DFT results

* MgHg2Se3 [Imm2, orthorhombic], (100) facet, 8.6 Å film: hybrid DFT (HSE06) E_surf 0.24 J m-2
* Na2ThF6 [P321], (10-10) surface, 20.7 Å film: OFR2 (remark: doubtful: it includes the strain energy of another functional's geometry) E_surf 0.33 J m-2
* Ti2Ga5 [P4/mbm, tetragonal], (100) facet, 9.0 Å film: DFT (PBEsol) E_surf 1.69 J m-2
* Cu5Si [P-62m, hexagonal], (10-10) facet, 11.4 Å film: HSE12s (remark: doubtful: it includes the strain energy of another functional's geometry) E_surf 1.30 J m-2
* Fe8Ga [I4/mmm, tetragonal], (110) facet, 11.9 Å film: DFT (r2SCAN) E_surf 2.66 J m-2
* MgHfCuZn [F-43m, cubic], (110) facet, 9.0 Å film: HISS (remark: doubtful: it includes the strain energy of another functional's geometry) E_surf 1.61 J m-2
* CaIrNiP2 [I-4m2], (100) surface, 3.9 Å film: DFT (LDA) (remark: doubtful: it includes the strain energy of another functional's geometry) E_surf 1.27 J m-2
* VNi3 [Pmmn, orthorhombic], (100) facet, 8.1 Å film: HSE12s (remark: doubtful: it includes the strain energy of another functional's geometry) E_surf 2.33 J m-2
* Sr2AuCu [P2_1/m, monoclinic], (010) facet, 8.9 Å film: hybrid DFT (HSE06) (remark: doubtful: it includes the strain energy of another functional's geometry) E_surf 0.56 J m-2
* Sr3Pd2As3 [Cmcm, orthorhombic], (010) facet, 11.2 Å film: PET-MAD-S 1.6 (machine-learned potential) E_surf 0.62 J m-2
* Fe2Al [I4_1/amd, tetragonal], (110) facet, 7.6 Å film: r²SCAN+rVV10 (remark: doubtful: it includes the strain energy of another functional's geometry) E_surf 2.51 J m-2
* Pd8SbP2 [C2/m, monoclinic], (100) facet, 10.6 Å film: DFT (LDA) (remark: doubtful: it includes the strain energy of another functional's geometry) E_surf 1.63 J m-2
* Ti3InAl2 [P4/mmm, tetragonal], (110) facet, 8.1 Å film: PET-MAD-S 1.6 (machine-learned potential) E_surf 1.68 J m-2
* MnFeGe [Pmmn, orthorhombic], (010) facet, 7.5 Å film: HSE12s (remark: doubtful: it includes the strain energy of another functional's geometry) E_surf 0.92 J m-2
* MgLaAgSi2 [I-4m2, tetragonal], (100) facet, 8.5 Å film: PBEsol+D3 (remark: doubtful: it includes the strain energy of another functional's geometry) E_surf 1.62 J m-2
* NiO2F [C222_1, orthorhombic], (110) facet, 4.0 Å film: r²SCAN+SOC (remark: doubtful: it includes the strain energy of another functional's geometry) E_surf 0.44 J m-2
* PbBrI [Pnma, orthorhombic], (001) facet, 10.6 Å film: PBEsol+D3(BJ) (remark: doubtful: it includes the strain energy of another functional's geometry) E_surf 0.48 J m-2
* HfTiCu [P4/nmm], (110) surface, 6.5 Å film: DFT (r2SCAN) E_surf 2.12 J m-2
* Nb2CSb [R-3m], (11-20) surface, 11.4 Å film: HSE12s (remark: doubtful: it includes the strain energy of another functional's geometry) E_surf 2.07 J m-2
* CoPdP [P4/nmm, tetragonal], (100) facet, 8.9 Å film: TM (remark: doubtful: it includes the strain energy of another functional's geometry) E_surf 2.09 J m-2
* CoAl12 [Im-3, cubic], (001) facet, 3.7 Å film: optPBE-vdW (remark: doubtful: it includes the strain energy of another functional's geometry) E_surf 1.01 J m-2
* AuCu4 [I4/m, tetragonal], (110) facet, 12.4 Å film: EAM (force field) E_surf 1.64 J m-2; vs measured: Cu0.8Au0.2 (alloy): mean surface energy = 1.16 J/m² (1123 K)
* YRu2CP [Cmcm, orthorhombic], (100) facet, 3.7 Å film: hybrid DFT (HSE06) (remark: doubtful: it includes the strain energy of another functional's geometry) E_surf 1.96 J m-2
* YFeB [P4/nmm, tetragonal], (100) facet, 3.5 Å film: SevenNet-l3i5 (machine-learned potential) E_surf 1.55 J m-2
* CaAuZn3 [I4mm, tetragonal], (100) facet, 8.1 Å film: r²SCAN+SOC (remark: doubtful: it includes the strain energy of another functional's geometry) E_surf 0.95 J m-2
* KFeCl4 [P21/c], (001) surface, 9.7 Å film: hybrid DFT (HSE06) E_surf 0.04 J m-2
* InBiO2 [P63/mmc], (10-10) surface, 11.6 Å film: r²SCAN+D3(BJ) (remark: doubtful: it includes the strain energy of another functional's geometry) E_surf 0.85 J m-2
* CoPtNi3 [R3m, rhombohedral], (11-20) facet, 6.4 Å film: EAM (force field) E_surf 2.27 J m-2
* BaAuGe [P-6m2], (11-20) surface, 11.1 Å film: DFT (PBEsol) E_surf 0.78 J m-2
* Hf2AsP [R3m], (11-20) surface, 10.9 Å film: DFT (PBEsol) E_surf 2.00 J m-2
* Mg4PtCu [I422, tetragonal], (100) facet, 6.4 Å film: DFT (r2SCAN) E_surf 1.20 J m-2
* TaMo10 [C2/m, monoclinic], (110) facet, 8.3 Å film: DFT (PBEsol) E_surf 3.45 J m-2